Calculated properties

At the DFT (r2SCAN) level, neutral O_i in monoclinic Hf8C4N3 in C2/m, No. 12 (30-atom cell) shows a greatest distance moved by any host atom of 0.030 Å.

At the DFT (r2SCAN) level, a neutral Mg vacancy in MgRh2Si in P4/mmm (32-atom cell) shows a greatest distance moved by any host atom of 0.132 Å.